Computed values

| formula | space group | system | functional | result |
|---|---|---|---|---|
| CaAl2Te4 | P4/nbm, tetragonal | biaxially strained by +1% in the (001) plane | SevenNet-l3i5 (machine-learned potential) | energy difference ΔE with respect to the unstrained lattice 0.949 meV/atom; average of the two in-plane principal stresses (tension taken as positive) 0.464 GPa |
| Cs2GeP2 | Ibam, orthorhombic | biaxially strained by -2.4% in the (100) plane | DFT-LDA | energy difference ΔE with respect to the unstrained lattice 7.343 meV/atom; average of the two in-plane principal stresses (tension taken as positive) -1.544 GPa |
| BAlAs2 | Pmm2, orthorhombic | under biaxial strain of +3% in the (001) plane, other dimensions fixed | DFT-LDA | energy difference ΔE with respect to the unstrained lattice 21.14 meV/atom; average of the two in-plane principal stresses (tension taken as positive) 6.041 GPa |
| BaMgZrSe4 | P4/nbm, tetragonal | biaxially strained by +0.8% in the (001) plane | r2SCAN meta-GGA | energy difference ΔE with respect to the unstrained lattice 0.662 meV/atom; average of the two in-plane principal stresses (tension taken as positive) 0.402 GPa |
| CuAlSTe | Cc, monoclinic | biaxially strained by +3% in the (001) plane | PET-OMAD-S+D3(BJ) (machine-learned potential) | energy difference ΔE with respect to the unstrained lattice 7.479 meV/atom; average of the two in-plane principal stresses (tension taken as positive) 1.948 GPa |
| ScZrRuPt | F-43m, cubic | biaxially strained by +2% in the (001) plane | PET-OMat-S (machine-learned potential) | energy difference ΔE with respect to the unstrained lattice 2.649 meV/atom; average of the two in-plane principal stresses (tension taken as positive) 1.841 GPa |
| In2NP | P3m1, trigonal | biaxially strained by +1.5% in the (0001) plane | HSE06 hybrid DFT | energy difference ΔE with respect to the unstrained lattice 4.495 meV/atom; average of the two in-plane principal stresses (tension taken as positive) 2.326 GPa |
| MgC2 | P4_2/mnm, tetragonal | under biaxial strain of +1% in the (001) plane, other dimensions fixed | DFT-LDA | energy difference ΔE with respect to the unstrained lattice 1.692 meV/atom; average of the two in-plane principal stresses (tension taken as positive) 2.591 GPa |
| CaMgSe2 | P4/mmm | -1% biaxial strain in the (100) plane | PET-OMAD-S+D3(BJ) (machine-learned potential) | energy difference ΔE with respect to the unstrained lattice 1.781 meV/atom; average of the two in-plane principal stresses (tension taken as positive) -1.323 GPa |
| ordered Mg0.5Zn0.5Te | R3m, rhombohedral | under biaxial strain of +1.5% in the (0001) plane, other dimensions fixed | PET-OMat-S (machine-learned potential) | energy difference ΔE with respect to the unstrained lattice 3.690 meV/atom; average of the two in-plane principal stresses (tension taken as positive) 1.196 GPa |
| BeZn4Se3Te2 | Imm2, orthorhombic | uniaxially strained by -0.5% along [010] | r2SCAN+SOC | energy difference ΔE with respect to the unstrained lattice 0.156 meV/atom; uniaxial stress (+ tensile, − compressive) -0.421 GPa |
| wurtzite InSb | - | [0001]–[1-100] shear strain: +4.5% | PBEsol+D3(BJ) | energy difference ΔE with respect to the unstrained lattice 3.288 meV/atom; shear component of the stress tensor 0.712 GPa |
| ordered Mg0.25Cd0.25Zn0.5Se0.5S0.5 | C2, monoclinic | under biaxial strain of -2.25% in the (001) plane, other dimensions fixed | DFT (PBEsol) | energy difference ΔE with respect to the unstrained lattice 10.51 meV/atom; average of the two in-plane principal stresses (tension taken as positive) -3.416 GPa |
| H4NF | P-43m, cubic | [110]–[001] shear strain: +3% | DFT (PBEsol) | energy difference ΔE with respect to the unstrained lattice 0.331 meV/atom; shear component of the stress tensor 0.626 GPa |
| ordered Mg0.8Zn0.2O | R-3m, rhombohedral | biaxially strained by -0.8% in the (0001) plane | DFT (PBEsol) | energy difference ΔE with respect to the unstrained lattice 1.604 meV/atom; average of the two in-plane principal stresses (tension taken as positive) -3.145 GPa |
| CdZn2S2Se | C222 | +1.5% biaxial strain in the (001) plane | r2SCAN meta-GGA | energy difference ΔE with respect to the unstrained lattice 3.176 meV/atom; average of the two in-plane principal stresses (tension taken as positive) 1.650 GPa |
| InAl2P3 | I-4m2, tetragonal | biaxially strained by +1% in the (001) plane | MS-B86bl | energy difference ΔE with respect to the unstrained lattice 1.620 meV/atom; average of the two in-plane principal stresses (tension taken as positive) 1.196 GPa |
| CeSnO4 | P4/mmm, tetragonal | biaxially strained by -4.5% in the (001) plane | SevenNet-l3i5 (machine-learned potential) | energy difference ΔE with respect to the unstrained lattice 68.61 meV/atom; average of the two in-plane principal stresses (tension taken as positive) -19.50 GPa |
| SnTe | R-3m, rhombohedral | biaxially strained by +0.75% in the (0001) plane | rVV10 | energy difference ΔE with respect to the unstrained lattice 0.748 meV/atom; average of the two in-plane principal stresses (tension taken as positive) 0.459 GPa |
| spinel CdIn2O4 | Fd-3m, cubic | biaxially strained by +1% in the (110) plane | PET-OMat-S (machine-learned potential) | energy difference ΔE with respect to the unstrained lattice 1.790 meV/atom; average of the two in-plane principal stresses (tension taken as positive) 1.952 GPa |
| Al2B3N5 | R3m, rhombohedral | biaxially strained by -0.75% in the (0001) plane | DFT-LDA | energy difference ΔE with respect to the unstrained lattice 1.950 meV/atom; average of the two in-plane principal stresses (tension taken as positive) -5.297 GPa |
| CaPb2SnTe4 | P4/mmm, tetragonal | under biaxial strain of +2.4% in the (001) plane, other dimensions fixed | r2SCAN meta-GGA | energy difference ΔE with respect to the unstrained lattice 13.30 meV/atom; average of the two in-plane principal stresses (tension taken as positive) 2.444 GPa |
| Sc2Se3 | Pnma, orthorhombic | under biaxial strain of +4.5% in the (001) plane, other dimensions fixed | SevenNet-0 (machine-learned potential) | energy difference ΔE with respect to the unstrained lattice 34.58 meV/atom; average of the two in-plane principal stresses (tension taken as positive) 5.010 GPa |
| beta-V2O5 | - | +2.4% [100] uniaxial strain, lateral dimensions fixed | PET-MAD-S 1.6+D3(BJ) (machine-learned potential) | energy difference ΔE with respect to the unstrained lattice 2.539 meV/atom; uniaxial stress (+ tensile, − compressive) 2.652 GPa |